reaction Rh(acac)(cod)* + O* → Rh(cyclo[CH2CH2CHCHCH2CHCHCH])(acac)* + OH* on Rh(111) precovered with 5.1 O per nm², 1.57 nm² cell, acac: acetylacetonate, cod: 1,5-cyclooctadiene by rev-vdW-DF2 → length of the breaking C-H bond in the transition state 1.54 Å, H-O separation at the saddle point for the nascent bond 1.07 Å, TS imaginary mode frequency with a frozen slab (absolute value) 372 cm^-1, Q_ads^TS (Bader, net) -0.59 e, ΔE_ZPE‡ for the forward reaction -0.14 eV